At the r2SCAN+rVV10 level, the potassium tin iodide KSn2I6 [C2/m] shows a wavelength of the reflectance dip of 520 nm and a R at the reflectance dip of 13 %.